Calculated properties

- holmium nickel antimonide HoNiSb₂ (P4/nmm): DFT (r2SCAN) intermediate-to-maximum principal plasma frequency ratio 1, flat-surface solar absorptance 39 %, luminous transmittance in daylight (10 nm film) 37 %, localised surface plasmon Q factor (−ε1/ε2) for 633 nm light 0.28, reflectance at 633 nm 49 %, reflectance difference between polarizations at 633 nm 29 points